First-principles data

Formula & Space group & experiment & Functional & Calculated band gap E$_{g}$ [eV] \\
\hline
monoclinic Hg$_{3}$Se$_{2}$S & #5 & - & HSE06 with spin-orbit coupling & 1.55 \\
rhombohedral ordered Sn$_{0.5}$Ge$_{0.5}$Se & #160 & - & HSE06 & 0.53 \\
trigonal Sn$_{3}$TeS$_{5}$ & #157 & - & HSE06 & 1.65 \\
ZnO & P42/mnm & ZnO (P63mc): band gap 3.3 eV (298 K) & r²SCAN & 1.21 \\
orthorhombic PbSe$_{4}$ & #19 & - & HSE06 & 1.70 \\
monoclinic CsScBr$_{4}$ & #14 & - & HSE06 & 4.62 \\
monoclinic HfSnSe$_{4}$ & #10 & - & HSE06+D3 & 0.00 \\
orthorhombic ordered Ir$_{2}$Te$_{0.5}$Se$_{2.5}$ & #18 & - & HSE06 & 0.70 \\
orthorhombic ordered Ge$_{0.125}$Si$_{0.875}$C & #25 & - & DD-RSH-CAM with spin-orbit coupling & 2.31 \\
LiAgAl2Te4 & Pc & - & HSE06 & 2.75 \\
triclinic CuGaCOCl$_{4}$ & #2 & - & r²SCAN+D4 & 3.77 \\
rhombohedral ZnBe$_{4}$Te$_{4}$S & #160 & - & HSE06 & 2.42 \\